- LiLaBe2H8 [P-3]: r²SCAN formation energy -0.4 eV/atom
- GaCoSr<sub>2</sub>O<sub>5</sub> [Cmc2<sub>1</sub>]: r²SCAN+U elastic constant (C44) 58.5 GPa, elastic constant (C55) 62.1 GPa, elastic constant (C66) 67.3 GPa
- VTi<sub>4</sub>B<sub>6</sub> [Cmmm]: r²SCAN states at the Fermi level per eV per atom of its element (Ti 3d) 0.86, states at the Fermi level per eV per atom of its element (V 3d) 1.21, states at the Fermi level per eV per atom of its element (B 2p) 0.078
- Hf2FeCoIr2Al2 [P-4m2]: r²SCAN formation energy -0.8 eV/atom
- TlCr2V3S8 [Cm]: r²SCAN net magnetic moment 0.3 μB/atom
- SnSmCsS<sub>3</sub> [P2<sub>1</sub>/m]: r²SCAN+rVV10 (remark: 4f levels left out) energy above hull 25 meV/atom, density 4.28 g/cm³, formation energy with spin-orbit coupling -1.582 eV/atom
- ErHBr<sub>2</sub> [R3m]: HSE06 (remark: 4f levels left out) calculated least direct gap 4.70 eV
- NaPuO<sub>5</sub>P [C2/c]: r²SCAN energy above hull 30 meV/atom, cohesive energy 5.56 eV/atom, density 5.43 g/cm³, formation energy with spin-orbit coupling -2.841 eV/atom